Compound & Space group & Case & Theory & Remark & Result \\
\hline
Ge2Si & Pmn21 & - & DFT (LDA) & - & formation energy 0.02 eV per atom \\
gallium aluminum nitride (GaAlN2) & Pmn2_1 & (100) surface, 6.3 Å thin film & HSE06@PBE & - & electron affinity 3.31 eV \\
β-TaNO & - & (001) surface, 7.6 Å thin film & DFT (LDA) & - & ionization potential 7.19 eV \\
magnesium cobalt oxide (MgCoO2) & Pmn2_1 & (100) surface, 6.6 Å thin film & DFT (r2SCAN) & not the ground state & largest spin moment on one atom 2.412 μB \\